Simulation summary

1. AlC4Ti3(100) slab (space group Pm-3m, #221): r²SCAN (remark: on the TiAlC2 side of (100), O next to Ti, H to C and Ti) H2O dissociation barrier relative to the adsorbed molecule at the r2SCAN level 0.38 eV, energy of the H2O dissociation transition state with the r2SCAN functional -0.323 eV